(2×1)-reconstructed silicon (100) surface with one hydrogen atom bonded to each dimer atom, one impact of a neutral 50 eV Ar atom, incident at 75° from the normal, on a line that passes 1.61 Å from H 1.4 Å above the top and 0.75 Å from H 1.4 Å above the top, slab at 0 K by r²SCAN (remark: not checked against measurements; one trajectory, not a mean) => lasting energy change (of the relaxed slab and whatever left it, at rest, over the untouched slab and the free projectile) 2.81 eV